First-principles data

[r²SCAN] Cd₂PbSiP₄ [I4̄]: formation energy = -0.14 eV/atom
[HSE06+D3] Bi₄O₄Se₃ [Amm2]: formation energy = -0.86 eV/atom